Computed values

the study of a defect in HSE06 (on r2SCAN's structures) run on SnHfBa2O6 (space group Fm-3m), fluorine at the oxygen position finished: HSE06 donor transition level of the dopant below the conduction-band minimum = 1.30 eV, defect acceptor charge transition level (CTL) relative to EV from the HSE06 hybrid functional = 4.52 eV, HSE06 energy separation between the deepest defect level and the nearest band edge = 1.30 eV